{"formula": "amorphous phase of InGaZnO₄ (3 K/ps quench)", "case": "Ga atom (bonded to 4 O; 2.51 Å from the defect) at interstitial H (charge -1; as a hydroxyl; nearest metals Ga at 2.4 Å, Ga at 2.5 Å, Zn at 2.5 Å, Ga at 2.8 Å and In at 2.8 Å)", "xc": "LAK on r2SCAN geometries", "remark": "such values missed their lab check; a learned potential made the glass; the structure isn't a minimum in HSE06; metals trap two of the electrons, and in HSE06 such forms are almost never as stable as charge +1; includes a lasting rearrangement of the glass; the sign means little, as η is near 1", "⁷¹Ga quadrupolar coupling constant C_Q [MHz]": -12.9}